## AsBrMo, point defect Se_Br in a sheet, 1 out of 12
HSEsol results
remark: doubtful
net magnetic moment of the simulation cell (spin only): 1 μB

## sodium beryllium sulfide (Na2Be3S4) [#187], neutral point defect V_Na (12-fold site), calculated in a cell of 27 atoms
PBEsol+D3(BJ) results
remark: doubtful: the moment doesn't fit the electron count, so bands are partly filled on this k-mesh
net magnetic moment of the simulation cell (spin only): 0.550 μB
highest spin magnetic moment among all atomic sites: 0.063 μB

## Al5As3GaP3 [#156], neutral point defect P_i, calculated in a cell of 48 atoms
DFT-r2SCAN results
remark: doubtful: two programs disagree under PBEsol
net magnetic moment of the simulation cell (spin only): 1 μB

## alpha-cesium bifluoride [#140], point defect S_F, 1 out of 16
revPBE+D3(BJ) results
net magnetic moment of the simulation cell (spin only): 1 μB
highest spin magnetic moment among all atomic sites: 0.978 μB

## ordered In0.25Ga0.25Sc0.5N [#156], neutral point defect V_Sc (site 2 of 2), calculated in a cell of 32 atoms
DFT-r2SCAN results
net magnetic moment of the simulation cell (spin only): 3 μB
highest spin magnetic moment among all atomic sites: 0.648 μB

## NaCl-type barium oxide, neutral point defect V_O, calculated in a cell of 32 atoms
PBE+D4 results
remark: doubtful: the moment doesn't fit the electron count, so bands are partly filled on this k-mesh
net magnetic moment of the simulation cell (spin only): 1.723 μB
highest spin magnetic moment among all atomic sites: 0.032 μB

## ordered Sn0.25Ge0.75 [#164], point defect In_Ge (site 2 of 3), 1 out of 24
DFT-HSE06 results
remark: doubtful
net magnetic moment of the simulation cell (spin only): 0.941 μB

## diamond cubic silicon [#227], point defect In_Si, 1 out of 54
DFT-PBEsol results
remark: doubtful
net magnetic moment of the simulation cell (spin only): 0.205 μB
highest spin magnetic moment among all atomic sites: 0.020 μB